Computed values

| Compound | Symmetry | System | Functional | Remark | Result |
|---|---|---|---|---|---|
| Li$_3$AlGa$_2$O$_6$ | Cm | neutral oxygen vacancy (site 3 of 4), 36-atom simulation cell, with respect to the elemental phases | GGA-PBEsol | - | defect formation energy 5.07 eV |
| Zn$_4$SeS$_3$ | Cm | - | BEEF-vdW | - | energy of formation -0.83 eV per atom |
| La$_3$PtCu(010) surface | C2/m | film 6.1 angstroms in thickness | HSE06 hybrid DFT | - | theoretical band gap 0.00 eV |
| Sc2LiAgHf2Se8 | Imm2 | - | BLYP | - | mean electron mass 0.48 electron masses |
| A15 Ti$_3$Pd | - | mercury at the palladium position, 1/8 substitution | rev-vdW-DF2 | - | density of states within about 0.4 eV of the Fermi level 1.305 states/eV per atom |
| Y$_6$SbTe$_3$S$_2$ | C2/m | - | HISS | - | theoretical band gap 0.00 eV |
| CdZn$_2$SeTe$_2$ | I$\bar{4}$m2 | - | DFT-LDA | doubtful: it includes the strain energy of another functional's geometry | energy of formation -0.41 eV per atom |
| Pt$_2$SSe$_3$ | - | sheet | HSE06 hybrid DFT | - | ionization potential 6.30 eV |
| YLuO3 | R-3 | - | HISS | doubtful | hole mass (harmonic mean over directions) 1.705 m_e |
| HgSnSe | Cmme | neutral tin vacancy, 24-atom host supercell | rev-vdW-DF2 | - | density of states within about 0.4 eV of the Fermi level 0.306 states/eV per atom |
| CuGa$_2$AsTe$_2$ | - | (100) film, ca. 10 Å thick, in the ordered crystal's own setting, outermost As sites occupied by P | HSE06 hybrid DFT | - | ionization potential 4.40 eV |
| Ti3AgAl4 | P2/m | neutral Ag vacancy, 32-atom cell | AM05 | - | density of states within about 0.4 eV of the Fermi level 0.774 states/eV per atom |
| Ti$_4$CuBi$_2$(101) surface | I4/mcm | film 6.5 angstroms in thickness | DFT-LDA | - | density of states within about 0.2 eV of the Fermi level 1.552 states/eV per atom |
| Mg2Cu3P | P63/mmc | Au substituting for Mg, 1 in 12 | DFT-LDA | - | density of states within about 0.4 eV of the Fermi level 0.227 states/eV per atom |
| W4Mo2C3 | Cm | (010) surface, 18.0 Å film | HSE06 hybrid DFT | doubtful: it includes the strain energy of another functional's geometry | surface energy 3.38 J/m² |
| CaCu$_3$(11$\bar{2}$0) surface | R$\bar{3}$m | film 6.2 angstroms in thickness | GGA-PBEsol | doubtful | density of states within about 0.2 eV of the Fermi level 0.383 states/eV per atom |